DFT results

compound & system & method & remark & result \\
\hline
(110)-oriented Mo with a (2×1) superstructure of O in threefold hollows (one O per two surface Mo atoms) & bis(ethylcyclopentadienyl)ruthenium adsorbed on a full inhibitor layer of aniline (bound by aniline → C6H6N* + ½ H2; 3.9 per nm²), 1.82 nm² of surface per supercell & transition-state theory on optB88-vdW//r2SCAN+rVV10 & not checked against measurements; with estimated vibrations & Arrhenius activation energy of molecular desorption (250 °C) 0.75 eV; log10 of the rate constant of molecular desorption in s⁻¹ (150 °C) 9.3; log10 of the rate constant of molecular desorption in s⁻¹ (250 °C) 11.0; log10 of the rate constant of molecular desorption in s⁻¹ (350 °C) 12.2 \\
clean (110) facet of W & reaction Hf(OtBu)4 → C16H35HfO4* + H* (by C-H scission; Hf(OtBu)4 = tetrakis(tert-butoxo)hafnium) at a full inhibitor layer of butanethiol (bound by BuSH → C4H9S* + ½ H2; 6.1 per nm²), less one molecule per cell,, 1.48 nm² of surface per supercell & rev-vdW-DF2//r2SCAN+rVV10 & not checked against measurements; the reference layer relaxed to a lower form & transition-state energy (relative to the separated reactants) 2.34 eV; activation barrier (from the adsorbed state) 3.21 eV; shift of the transition-state energy by the inhibitor (inhibited less uninhibited surface, each at its best site) 4.57 eV; reaction energy (from the separated reactants to the adsorbed products) 1.60 eV \\
methylated amorphous SiO2 (a model of SiOCH), with 2.8 Si-CH3 and 1.4 OH per nm² & reaction C3H9Si* + HNMe2 → C5H15NSi + H* (HNMe2 = dimethylamine) at a full inhibitor layer of (dimethylamino)trimethylsilane (bound by SiMe3(NMe2) + H* → SiC3H9* + C2H7N; 0.7 per nm²), 1.45 nm² cell, gas at 10 Pa & transition-state theory on ωB97M-V//r2SCAN+rVV10 & r2SCAN+rVV10 missed its lab check on layers' densities and losses; a higher saddle may lie on the way; one patch of a glass that a learned potential made; the slab may have a lower form & log10 of the net rate per site in s⁻¹, ignoring competing reactions (150 °C) -10.5; log10 of the net rate per site in s⁻¹, ignoring competing reactions (250 °C) -8.7; log10 of the net rate per site in s⁻¹, ignoring competing reactions (350 °C) -7.4; log10 of the net rate per site in s⁻¹, ignoring competing reactions (450 °C) -6.5 \\
hydroxylated wurtzite ZnO(0001), with 5.6 bridging OH per nm² & reaction [C6H5N]H* + Hf(NMe2)4 → [C6H5N]Hf(NMe2)3* + HNMe2 (Hf(NMe2)4 = tetrakis(dimethylamido)hafnium) at a full inhibitor layer of aniline (bound by aniline + OH* → C6H6N* + H2O; 4.9 per nm²), 1.44 nm² cell & r2SCAN+rVV10 & not checked against measurements; from a constrained structure, not a true saddle; the polar slab has an unscreened field & transition-state energy (relative to the separated reactants) 6.75 eV; activation barrier (from the adsorbed state) 7.44 eV \\